VRuCoNi [Pmmm, No. 47]
functional: PBEsol+DMFT
long-time d-shell moment in the paramagnet (maximum over sites): 0.518 μB
largest instantaneous d-shell moment m_inst: 1.853 μB

Ca3Cu2Mn2Sb4 [P-3m1, No. 164]
functional: PBEsol+DMFT
long-time d-shell moment in the paramagnet (maximum over sites): 3.849 μB
largest instantaneous d-shell moment m_inst: 3.944 μB

(010)-oriented ScNiGa2 surface [Cmcm, No. 63], 4.7-Å-thick slab
functional: PBEsol+DMFT
long-time d-shell moment in the paramagnet (maximum over sites): 0.091 μB
largest instantaneous d-shell moment m_inst: 1.005 μB
quasi-particle mass in units of the bare band mass: 1.130

(110)-oriented Mn5Si surface [P4/mmm, No. 123], 5.8-Å-thick slab
functional: PBEsol+DMFT
long-time d-shell moment in the paramagnet (maximum over sites): 3.643 μB
largest instantaneous d-shell moment m_inst: 3.777 μB

VRu4Ge3 [I4/mmm, No. 139], neutral ruthenium-site vacancy (v_Ru), periodic cell with 32 atoms
functional: PBEsol+DMFT
long-time d-shell moment in the paramagnet (maximum over sites): 0.616 μB
largest instantaneous d-shell moment m_inst: 1.816 μB

Ru2ZnAl3 [P4/mmm, No. 123], lithium substitutional on zinc (LiZn), substituted fraction x = 1/4
functional: PBEsol+DMFT
long-time d-shell moment in the paramagnet (maximum over sites): 0.055 μB
largest instantaneous d-shell moment m_inst: 1.362 μB

(11-20)-oriented IrCo2NiGa4 surface [R-3m, No. 166], 6.2-Å-thick slab
functional: PBEsol+DMFT
long-time d-shell moment in the paramagnet (maximum over sites): 0.503 μB
largest instantaneous d-shell moment m_inst: 1.481 μB
quasi-particle mass in units of the bare band mass: 1.620

La2MoO6 [P2_1/c, No. 14], neutral molybdenum antisite on the lanthanum site (MoLa), periodic cell with 36 atoms
functional: PBEsol+DMFT
long-time d-shell moment in the paramagnet (maximum over sites): 2.709 μB
largest instantaneous d-shell moment m_inst: 2.908 μB

Cs2CaMnF6 [Fm-3m, No. 225], neutral calcium antisite on the cesium site (CaCs), periodic cell with 30 atoms
functional: PBEsol+DMFT
long-time d-shell moment in the paramagnet (maximum over sites): 4.925 μB
largest instantaneous d-shell moment m_inst: 4.932 μB

Zr2NbCN2 [I4/mmm, No. 139]
functional: PBEsol+DMFT
long-time d-shell moment in the paramagnet (maximum over sites): 0.103 μB
largest instantaneous d-shell moment m_inst: 1.644 μB

CsGdMnSe3 [Cmcm, No. 63], neutral selenium-site vacancy (VSe) (next to 2 Mn), periodic cell with 36 atoms
functional: PBEsol+DMFT
remark: not the ground state
long-time d-shell moment in the paramagnet (maximum over sites): 4.691 μB
largest instantaneous d-shell moment m_inst: 4.726 μB

Ba2TaRuO6 [P4/mmm, No. 123]
functional: PBEsol+DMFT
long-time d-shell moment in the paramagnet (maximum over sites): 0.513 μB
largest instantaneous d-shell moment m_inst: 1.354 μB

Rh2Ni3, thin film exposing the (001) face, ~13 Å thick ({110} of the parent cubic lattice), outermost Ni replaced by Pt
functional: PBEsol+DMFT
long-time d-shell moment in the paramagnet (maximum over sites): 0.249 μB
largest instantaneous d-shell moment m_inst: 1.298 μB
quasi-particle mass in units of the bare band mass: 1.465

V3Se4 [P63/m], (0001) surface, 5.0 Å film
functional: PBEsol+DMFT
long-time d-shell moment in the paramagnet (maximum over sites): 0.935 μB
largest instantaneous d-shell moment m_inst: 2.048 μB
quasi-particle mass in units of the bare band mass: 1.839

MnCr2WO8 [Cmmm, No. 65]
functional: PBEsol+DMFT
remark: not the ground state
long-time d-shell moment in the paramagnet (maximum over sites): 2.963 μB
largest instantaneous d-shell moment m_inst: 3.121 μB

VPt3 [Pm-3m, No. 221], titanium substitutional on vanadium (Ti_V), substituted fraction x = 1/8
functional: PBEsol+DMFT
long-time d-shell moment in the paramagnet (maximum over sites): 1.347 μB
largest instantaneous d-shell moment m_inst: 2.201 μB

MnAl [Pm-3m, No. 221], iron substitutional on manganese (FeMn), substituted fraction x = 1/16
functional: PBEsol+DMFT
long-time d-shell moment in the paramagnet (maximum over sites): 2.644 μB
largest instantaneous d-shell moment m_inst: 3.011 μB

PdNi5 [P-62m, No. 189]
functional: PBEsol+DMFT
long-time d-shell moment in the paramagnet (maximum over sites): 0.403 μB
largest instantaneous d-shell moment m_inst: 1.044 μB
quasi-particle mass in units of the bare band mass: 2.498

SrNi4O8 [R-3m, No. 166]
functional: PBEsol+DMFT
long-time d-shell moment in the paramagnet (maximum over sites): 1.670 μB
largest instantaneous d-shell moment m_inst: 1.768 μB

MgCo2O3 [Immm]
functional: PBEsol+DMFT
remark: not the ground state
long-time d-shell moment in the paramagnet (maximum over sites): 2.873 μB
largest instantaneous d-shell moment m_inst: 2.894 μB

D03 Fe3Ga [Fm-3m, No. 225], scandium substitutional on gallium (ScGa), with 25% scandium
functional: PBEsol+DMFT
long-time d-shell moment in the paramagnet (maximum over sites): 2.380 μB
largest instantaneous d-shell moment m_inst: 2.650 μB

NiAg6Zn [P4/mmm, No. 123]
functional: PBEsol+DMFT
long-time d-shell moment in the paramagnet (maximum over sites): 0.461 μB
largest instantaneous d-shell moment m_inst: 0.983 μB
quasi-particle mass in units of the bare band mass: 1.966

epsilon-Ti2N [P4_2/mnm, No. 136], tungsten substitutional on titanium (WTi), substituted fraction x = 1/16
functional: PBEsol+DMFT
long-time d-shell moment in the paramagnet (maximum over sites): 0.102 μB
largest instantaneous d-shell moment m_inst: 1.560 μB

LaCoBN [P4/nmm, No. 129]
functional: PBEsol+DMFT
long-time d-shell moment in the paramagnet (maximum over sites): 0.110 μB
largest instantaneous d-shell moment m_inst: 1.407 μB
quasi-particle mass in units of the bare band mass: 1.222

Mn2NiPd [P4/mmm, No. 123]
functional: PBEsol+DMFT
long-time d-shell moment in the paramagnet (maximum over sites): 3.755 μB
largest instantaneous d-shell moment m_inst: 3.866 μB

La2MnPt9 [P4/mmm, No. 123], neutral platinum-site vacancy (VPt) (site 2 of 4), periodic cell with 24 atoms
functional: PBEsol+DMFT
long-time d-shell moment in the paramagnet (maximum over sites): 4.015 μB
largest instantaneous d-shell moment m_inst: 4.105 μB

NaLa2RuO6 [P2_1/c, No. 14], barium substitutional on lanthanum (BaLa), substituted fraction x = 1/8
functional: PBEsol+DMFT
remark: not the ground state
long-time d-shell moment in the paramagnet (maximum over sites): 2.223 μB
largest instantaneous d-shell moment m_inst: 2.581 μB

Fe7Al4Ge6 [Im-3m, No. 229], cobalt substitutional on iron (CoFe) (6-fold site), substituted fraction x = 1/14
functional: PBEsol+DMFT
long-time d-shell moment in the paramagnet (maximum over sites): 1.077 μB
largest instantaneous d-shell moment m_inst: 1.925 μB

WMn2Si [P4/mmm]
functional: PBEsol+DMFT
long-time d-shell moment in the paramagnet (maximum over sites): 0.097 μB
largest instantaneous d-shell moment m_inst: 1.806 μB

Pt4Ni4Ga [I4/mmm, No. 139]
functional: PBEsol+DMFT
long-time d-shell moment in the paramagnet (maximum over sites): 0.269 μB
largest instantaneous d-shell moment m_inst: 1.044 μB
quasi-particle mass in units of the bare band mass: 1.690

(100)-oriented MgNi2Si2 surface [I4/mmm, No. 139], 5.7-Å-thick slab
functional: PBEsol+DMFT
long-time d-shell moment in the paramagnet (maximum over sites): 0.032 μB
largest instantaneous d-shell moment m_inst: 0.959 μB
quasi-particle mass in units of the bare band mass: 1.114

Zr2Ti2Cr3N7 [R3m, No. 160]
functional: PBEsol+DMFT
long-time d-shell moment in the paramagnet (maximum over sites): 2.391 μB
largest instantaneous d-shell moment m_inst: 2.752 μB